DFT results

Task: estimate the a learned potential, on slabs that it relaxed and DFT didn't result for orthorhombic NiCaO<sub>3</sub> (Pnma).
Answer: Wulff-averaged surface energy from slabs optimized by a machine learning interatomic potential without DFT relaxation 1.05 J/m^2, percentage area of the dominant form in the equilibrium habit, from slabs optimised with a machine-learned interatomic potential and not DFT 52 %, equilibrium morphology flatness from MLFF-optimised slabs without DFT re-optimisation 1.16, Wulff shape elongation (MLIP-relaxed slabs, no DFT relaxation) 2.2 and Wulff shape sphericity (MLIP-relaxed slabs, no DFT relaxation) 0.85

Q: What does r2SCAN+U give for tetragonal V<sub>3</sub>CrZn<sub>4</sub>Mg<sub>24</sub>O<sub>32</sub> (I4/mmm)?
A: The calculated density is 4.26 g/cc and the decomposition energy ΔE<sub>d</sub> (compound minus competing phases) is 68 meV per atom.